DFT results

Formula  System  Method  Remark  Result
slab of Mo(110) with preadsorbed O (0.50 ML, 2×1 pattern, threefold hollow positions) and 14.3 F atoms subsequently adsorbed per nm²  reaction 1/2 F2(g) → F(surface), 1.12 nm² cell  r²SCAN+rVV10  this method missed its lab check; a rebuilt layer, which a real surface needn't reach  average ΔE of reaction over the coverage range from zero to the present coverage -3.58 eV; mean differential reaction energy over the coverage step from 10.7 per nm² to this coverage -3.17 eV
(111)-oriented bixbyite In2O3 with 3.4 oxygen atoms per nm² of its clean surface exchanged for bromine at 2 Br per O  reaction O(surface) + Br2(g) → 2 Br(surface) + 1/2 O2(g), 1.78 nm² cell  HSE06//r²SCAN+rVV10  not checked against measurements; a rebuilt layer, which a real surface needn't reach  average ΔE of reaction over the coverage range from zero to the present coverage -0.80 eV
Ni(111) surface carrying 14.4 adsorbed sulfur atoms per nm², with no termination before adsorption  reaction 1/2 S2(g) → S(surface), 0.62 nm² cell  RPBE//r²SCAN+rVV10  r2SCAN+rVV10 missed its lab check; a rebuilt layer, which a real surface needn't reach; its electronic state is in doubt  average ΔE of reaction over the coverage range from zero to the present coverage -1.41 eV; mean differential reaction energy over the coverage step from 9.6 per nm² to this coverage -0.95 eV
Pt(111) surface carrying 7.5 adsorbed oxygen atoms per nm², with no termination before adsorption  reaction H2O(g) → O(surface) + H2(g), 0.80 nm² cell  r²SCAN+rVV10  this method missed its lab check; a rebuilt layer, which a real surface needn't reach; r2SCAN+rVV10's magnetism here may be an artefact  average ΔE of reaction over the coverage range from zero to the present coverage 1.39 eV
O adsorbed on clean Ge(100)-p(2×2) with tilted dimers, 6.3 atoms/nm²  reaction O(g) → O(surface), 1.28 nm² cell  RPBE//r²SCAN+rVV10  r2SCAN+rVV10 missed its lab check on metals; a rebuilt layer, which a real surface needn't reach  average ΔE of reaction over the coverage range from zero to the present coverage -5.26 eV
Cu(111) surface carrying 13.7 adsorbed chlorine atoms per nm², with no termination before adsorption  reaction 1/2 Cl2(g) → Cl(surface), 0.66 nm² cell  rev-vdW-DF2//r²SCAN+rVV10  r2SCAN+rVV10 missed its lab check; a rebuilt layer, which a real surface needn't reach  average ΔE of reaction over the coverage range from zero to the present coverage -1.40 eV; mean differential reaction energy over the coverage step from 9.1 per nm² to this coverage -1.01 eV
restructured bare (001) surface of monoclinic HfO2 following exchange of 0.9 oxygen atoms per nm² for 2 Cl apiece  reaction O(surface) + 2 HCl(g) → 2 Cl(surface) + H2O(g), 1.05 nm² cell  HSE06//r²SCAN+rVV10  not checked against measurements  average ΔE of reaction over the coverage range from zero to the present coverage -2.59 eV
hydroxylated monoclinic ZrO2(-111) with 4.5×10¹⁴ bridging OH/cm², after adsorbing 3.0×10¹⁴ HF/cm²  reaction HF(g) → HF(surface, split or whole), 1.33 nm² cell  HSE06//r²SCAN+rVV10  not checked against measurements; a rebuilt layer, which a real surface needn't reach  average ΔE of reaction over the coverage range from zero to the present coverage -1.62 eV; mean differential reaction energy over the coverage step from 1.5 per nm² to this coverage -1.59 eV
β-Si3N4(0001) terminated by 6.0 NH2 and 6.0 NH per nm², after substitution of 4.0 NH2 per nm² by F  reaction NH2(surface) + 1/2 F2(g) → F(surface) + 1/2 N2(g) + H2(g), 1.50 nm² cell  RPBE//r²SCAN+rVV10  not checked against measurements  average ΔE of reaction over the coverage range from zero to the present coverage -3.03 eV
rearranged form of fluorinated wurtzite ZnO(10-10), with F, after replacing 1.5 O per nm² by 2 F each  reaction O(surface) + 2 HF(g) → 2 F(surface) + H2O(g), 1.34 nm² cell  r²SCAN+rVV10  not checked against measurements; a rebuilt layer, which a real surface needn't reach  average ΔE of reaction over the coverage range from zero to the present coverage -1.66 eV; mean differential reaction energy over the coverage step from 0.7 per nm² to this coverage -1.60 eV
fluorinated β-Ga2O3(010) (rearranged, terminal + bridging F) with 1.5 HF/nm² adsorbed  reaction HF(g) → HF(surface, split or whole), 1.37 nm² cell  HSE06//r²SCAN+rVV10  not checked against measurements; a rebuilt layer, which a real surface needn't reach  average ΔE of reaction over the coverage range from zero to the present coverage -0.71 eV; mean differential reaction energy over the coverage step from 0.7 per nm² to this coverage -0.75 eV
hydroxylated MgO(111), with 13.1 bridging OH per nm², after replacing 9.8 OH per nm² by Cl  reaction OH(surface) + HCl(g) → Cl(surface) + H2O(g), 0.92 nm² cell  r²SCAN+rVV10  not checked against measurements; a rebuilt layer, which a real surface needn't reach; this coverage is unstable against its neighbours, or a lower structure was missed  average ΔE of reaction over the coverage range from zero to the present coverage 0.41 eV; mean differential reaction energy over the coverage step from 6.6 per nm² to this coverage 0.88 eV
Ru(0001) surface carrying 5.3 adsorbed fluorine atoms per nm², with no termination before adsorption  reaction F(g) → F(surface), 0.76 nm² cell  r²SCAN+rVV10  this method missed its lab check  average ΔE of reaction over the coverage range from zero to the present coverage -4.19 eV
iodine-modified NiSi(010) (initially bare, 3.5 adsorbed I/nm², Pnma indexing with b as the smallest lattice constant)  reaction HI(g) → I(surface) + 1/2 H2(g), 1.13 nm² cell  RPBE//r²SCAN+rVV10  not checked against measurements; a rebuilt layer, which a real surface needn't reach; the starting surface has a lower form  average ΔE of reaction over the coverage range from zero to the present coverage -0.95 eV
clean AlN(10-10) surface after uptake of 2.2 F atoms/nm²  reaction F(g) → F(surface), 0.93 nm² cell  HSE06//r²SCAN+rVV10  not checked against measurements  average ΔE of reaction over the coverage range from zero to the present coverage -4.63 eV
4H-SiC(0001), with one H on each top Si atom, after adsorbing 24.4 O per nm²  reaction 1/2 O2(g) → O(surface), 0.98 nm² cell  rev-vdW-DF2//r²SCAN+rVV10  r2SCAN+rVV10 missed its lab check on metals; a rebuilt layer, which a real surface needn't reach; on the hexagonally stacked one of this polytype's two terraces  average ΔE of reaction over the coverage range from zero to the present coverage -3.58 eV; mean differential reaction energy over the coverage step from 12.2 per nm² to this coverage -2.92 eV